formula, space group, system, method, result
NaLaOsH6, F-43m, -, HSE06 hybrid DFT, calculated smallest direct gap 3.949 eV; reciprocal of the direction-averaged inverse hole effective mass 2.496 mₑ; Voigt–Reuss–Hill shear modulus 36.94 GPa; Young's modulus (Voigt–Reuss–Hill average) 93.07 GPa; elastic tensor component C11 117.7 GPa; elastic tensor component C12 37.98 GPa
LaTeO, "I4/mmm, tetragonal", -, HSE06 hybrid DFT, calculated smallest direct gap 1.218 eV
layered hexagonal MgMoN2, -, +1.5% biaxial strain in the (10-10) plane, vdW-DF3-opt1, calculated smallest direct gap 1.572 eV
LiCa2AgBr6, "R3, rhombohedral", +3% uniaxial strain along [1-100], r2SCAN meta-GGA, calculated smallest direct gap 3.840 eV
Cs2InP, "Amm2, orthorhombic", -, PBEsol+D3(BJ), calculated smallest direct gap 0.295 eV
Ti2N2O, "I4/mmm, tetragonal", on the lattice of Zr2N2O, HSE06 hybrid DFT, calculated smallest direct gap 2.162 eV
C2F6O3, "P-1, triclinic", at 3 GPa, HSE06+D3(BJ), calculated smallest direct gap 7.887 eV
In2Al2N3P, "Pmm2, orthorhombic", -, HSE06 hybrid DFT, calculated smallest direct gap 0.848 eV